Simulation summary

[RPBE] Ti segregated at the Σ3 (112)[11̄0] symmetric tilt grain boundary in fcc Rh, one impurity atom per 0.71 nm² (remark: the same calculation in r2SCAN missed its lab check): solute segregation energy to the lowest-energy site from a substitutional site in bulk Rh (negative if bound) = -0.09 eV
[PBEsol] Rh(111)/Si-terminated 3C-SiC(111) coincidence interface containing Sn, one solute per 0.75 nm² of interface, lattice-matched at 4:3 surface cells with a 30° twist, mismatch strain of 0.7% and 0.7% taken up by SiC (remark: not checked against measurements; an idealized interface, with no sites tried inside the SiC): solute segregation energy to the lowest-energy site from a substitutional site in bulk Rh (negative if bound) = -0.12 eV
[RPBE] ruthenium at the coincidence-lattice interface of rhodium (111) with the nitrogen-terminated (111) face of TiN, one solute per 1.00 nm² of interface, lattice-matched at 16:13 surface cells with a 13.9° twist, mismatch strain of -0.4% and -0.4% taken up by TiN (remark: not checked against measurements; an idealized interface, with no sites tried inside the TiN): solute segregation energy to the lowest-energy site from a substitutional site in bulk Rh (negative if bound) = -0.10 eV
[r2SCAN] Ag at the Rh(111)/TaN(0001) coincidence interface with Ta-terminated WC-type TaN, substitution at the most compressed Rh site, coverage one solute per 1.00 nm², 16 and 13 surface cells matched, relative rotation 13.9°, TaN strained 1.5% and 1.5% (remark: not checked against measurements; an idealized interface, with no sites tried inside the TaN): segregation energy relative to a substitutional site in bulk Rh (negative = favorable segregation) = -0.23 eV